RPBE run on Si at the (10-11)[1-210] symmetric tilt grain boundary in hcp Ru, one solute atom per 0.66 nm² (remark: the same calculation in r2SCAN missed its lab check) finished: solute binding energy at the most stable site relative to a substitutional site in bulk Ru, negative if bound = -0.78 eV
r²SCAN run on α-quartz SiO2, C–Al complex (C(O)–Al(Si)), charge +1, atom: C with 1 O at 1.29 Å, 1 Si at 1.92 Å and 1 Al at 2.00 Å, part of the defect finished: QTAIM atomic charge of C in the ground state = -0.21 e
PBE0-D3(BJ)//ωB97X-D3(BJ) run on gaseous CBrI3, name: bromotriiodomethane (remark: not checked against measurements) finished: adiabatic ionisation potential (AIP) for forming the rearranged cation = 8.85 eV, vertical electron affinity = 1.59 eV, EA (adiabatic) = 2.11 eV, vertical detachment energy of the anion = 2.73 eV
scalar-relativistic CCSD(T) run on isolated neutral Mo–Ag atom pair, lowest electronic state found, head-on collision, by centre-of-mass energy (remark: not checked against measurements; less sure, as one determinant describes the pair poorly) finished: minimum interatomic separation R_min in a collision at 3 eV = 1.930 angstrom, minimum interatomic separation R_min in a collision at 10 eV = 1.701 angstrom, minimum interatomic separation R_min in a collision at 3000 eV = 0.4914 angstrom
optB86b-vdW run on parallel bilayer of MoSi2N4 in AbBcBbA AbBcBbA stacking, sites lettered from the bottom, anions in capitals (remark: not checked against measurements; sensitive to the choice of valence shells) finished: energy relative to AbBcBbA BcCaCcB stacking = 58.05 meV per unit cell, vdW gap d_vdW (atomic plane to atomic plane) = 3.460 angstrom
HSE06 on r²SCAN geometries run on InGaZnO4 in a low-density amorphous state at 5.53 g/cm³, O atom (neighbours Zn at 1.87 Å (which has 3 O), Zn at 2.02 Å (4 O), In at 2.13 Å (6 O); 2.38 Å from the defect) with the most spin in its sphere at interstitial H (charge 0; as H on metal; nearest metals Zn at 1.7 Å, Zn at 1.8 Å, Ga at 2.6 Å, Ga at 3.3 Å and Zn at 3.3 Å) (remark: a learned potential made the glass; this form is never the stable one in HSE06) finished: s-like net spin within the atom's PAW radius = 0.007 electrons, atomic p spin population (PAW sphere) = 0.312 electrons
B2GP-PLYP-D3(BJ)//ωB97X-D3(BJ) run on unimolecular decomposition of CFBr(g) to CF(g) and Br(g) (remark: not checked against measurements) finished: bond dissociation energy at 0 K = 2.57 eV
harmonic transition-state theory on RPBE//rev-vdW-DF2 run on the reaction HCOOH* → COOH* + H* on Mo(110) precovered with 10.7 F per nm², 1.12 nm² cell (remark: the layer rearranges into a higher form than its reference, and a lower one may exist; the layer has a lower arrangement that the search missed; the barrier may be too high, as the path starts above the reactants' lowest state) finished: log10 kf(200 °C) in s⁻¹ = 9.6, log10 kf(300 °C) in s⁻¹ = 10.2, log10 kf(400 °C) in s⁻¹ = 10.6, 300 °C reverse rate constant per site at unit coverages, log10(k/s⁻¹) = 2.3
r²SCAN with semicore states run on amorphous oxide with a metal composition of In:Ga:Zn = 4:1:1, O atom (bonded to 2 In and 2 Ga at 1.93 to 2.18 Å), defect-free, quenched sample 3 (remark: such values missed their lab check; a learned potential made the glass) finished: C_Q(¹⁷O) = -3.39 MHz
r²SCAN on r²SCAN+rVV10 geometries run on unsupported 5-cation-layer (111) slab cleaved from ferroelectric o-ZrO2 (Pca21), polar axis c, at -1.5% biaxial strain, bare (remark: not checked against measurements; includes the effect of the field from its faces' net charge) finished: slab excess energy over the equally strained bulk, divided by the combined area of both faces = 1.294 J m⁻², energy with respect to strain-free monoclinic bulk (P21/c) = 432.7 meV per cation
PBEsol on rescaled r²SCAN geometries run on CoSi2 (space group Fm-3m), free-standing 0.71 nm thick (100) film, 5 atomic layers, both faces Si-terminated finished: electronic density of states at the Fermi energy, N(EF) = 0.462 states/(eV atom)
ωB97X-D3(BJ) run on post-reactive complex for TaBr5 + Al(CH3)3 → Ta(CH3)Br4 + Al(CH3)2Br (ligand exchange, gas phase), singlet finished: Al-Br bond distance (bond that forms during the reaction) = 2.44 angstrom, Mayer bond order of the Al–Br bond formed in the reaction = 0.61
rev-vdW-DF2 run on SiClF2(ads) → SiClF(ads) + F(ads) on Si-terminated TaSi2(10-12) (remark: this method missed its lab check; the top lies below the separated reactants or products) finished: forward barrier Ea,fwd, referenced to the adsorbed reactant = 0.22 eV
r²SCAN+rVV10 run on GaN (wurtzite), Sc content 33.3% of all cation sites, Sc in alternate (0001) layers only, stress-free, Ga32Sc16N48 cell finished: cell volume divided by the number of cation sites = 24.57 Å³, ratio of the c to the a lattice parameter = 1.587, average internal cell parameter u, in units of c = 0.3837
HSE run on monoclinic HfO2, F hopping between interstitial positions, path: the lowest for long-range travel within one plane, charge -1 (remark: not checked against measurements) finished: barrier height for migration = 1.41 eV, activation volume for migration (positive when the barrier increases with pressure) = 10.6 Å³, dE_m/dε for in-plane biaxial strain, (001) plane (ε > 0 in tension) = -106 meV/%, strain coefficient of the migration energy under uniaxial tension along [100] = -96 meV/%
LDA run on tetragonal (P42/nmc) HfO2 with Al on 12.5% of the cation sites and compensating vacancies on 3.12% of the O sites, with the dopants filling adjacent cation planes in turn, normal to the polar phase's a axis, stress-free, Hf28Al4O62 cell (remark: not checked against measurements; the tetragonal cell is distorted, and is tetragonal only on average; the cell is held, and may deform if free) finished: ε∞ (mean) = 4.93